Calculated properties

compound	space group	system	theory	a_iso(¹⁴N) [MHz]	¹⁴N anisotropic hyperfine constant b (A∥ = a + 2b) [MHz]	¹⁴N nuclear quadrupole coupling constant [MHz]	site spin magnetisation (Voronoi-cell integration) [electrons]
wurtzite AlN	P63mc	Mg on Al's site next to S on N's site, charge +1, spin 1/2, about Cs symmetry, nucleus: N with 3 Al at 1.90 to 1.96 Å and 1 Mg at 2.12 Å, with the most spin	DD-PBE0 on HSE06 geometries	17.4	32.9	5.25	0.695